First-principles data

According to r2SCAN on HSE06 geometries, a Sc–La defect pair (Sc(Zr)–La(Zr)) in monoclinic zirconia (charge -1, spin 1/2, about C1 symmetry, nucleus: O with 1 O at 2.12 Å, 3 Zr at 2.18 to 2.21 Å and 1 Sc at 2.66 Å, 2.12 Å from the atom with the most spin) (remark: this charge is never the stable one; in a test radical the isotropic part was over 25% off the all-electron value) has an isotropic ¹⁷O HFCC of -97.3 MHz and an axial component of the ¹⁷O hyperfine tensor, (A∥ − A_iso)/2 of -73.6 MHz.
According to PBEsol on HSE06 geometries, a P–Cl defect pair (P(Si)–Cl(C)) in 4H-silicon carbide [#186] (4H polytype, charge +1, spin 1/2, on the hexagonal site of C and the hexagonal site of Si, about Cs symmetry, nucleus: Si with 4 C at 1.88 to 1.90 Å, 2.65 Å from the atom with the most spin, mean of 2 alike) has a net spin within the atom's Voronoi cell of 0.045 electrons.